Computed values

When an N atom (bonded to 2 C, and to Ga of the surface) of intact adsorbed pyridine on pristine In<sub>0.5</sub>Ga<sub>0.5</sub>As(110) (coverage 0.69 per nm²) is calculated with HSE06 ΔSCF on r2SCAN+rVV10 geometries (remark: not checked against measurements; the alloy is an ordered stand-in; less sure, as electrons probably drifted into a level that the hole pulls down), the N 1s chemical shift relative to N bonded to 2 C in gas-phase C5H5N is 0.24 eV.
We ran ωB97X-D3(BJ) on the protolytic elimination of HBr from TiBr<sub>4</sub> + PH<sub>3</sub> to form Ti(PH<sub>2</sub>)Br<sub>3</sub> in the gas phase and found that its distance between the Ti and Br atoms of the reacting bond in the first reactant is 2.30 Å, its Ti-Br Mayer BO (reacting bond, reactant 1) is 1.24, its Hirshfeld charge of Ti in the first reactant is 0.30 e, its R_H–P (reacting bond in reactant 2) is 1.42 Å and its Mayer bond index for the H-P bond that reacts in the second reactant is 0.98.
When an O atom (neighbours Ga at 1.90 Å (which has 4 O), Ga at 1.94 Å (4 O), Zn at 2.00 Å (4 O), Zn at 2.22 Å (4 O); 2.38 Å from the defect) at an O vacancy with one H 2.4 Å away (charge -1; as H on metal; the missing O was bonded to 3 Ga; the metals nearest to the vacant site are Ga at 1.5 Å, Ga at 1.7 Å, Ga at 2.1 Å, Ga at 3.1 Å and Zn at 3.4 Å) in Ga-Zn-O in the amorphous phase (Ga:Zn at. ratio 5:1) is calculated with r²SCAN (remark: such values missed their lab check; a learned potential made the glass; metals trap two of the electrons), the electric quadrupole coupling constant C_Q of the O-17 nucleus is 3.69 MHz and the EFG asymmetry parameter η is 0.54.
When the platinum-tellurium pair (Pt<sub>Si</sub>–Te<sub>Si</sub>) in diamond cubic Si (Fd-3m, cubic) (net spin 1 μB at charge +1 and 0 μB at charge 0) is calculated with r²SCAN (remark: the spin is unsure; such values missed their lab check), the emission FWHM at 0 K for electron capture in charge state +1 is 0.08 eV and the spectral width of the emission at T = 0 K (h⁺ capture, initial q = 0) is 0.10 eV.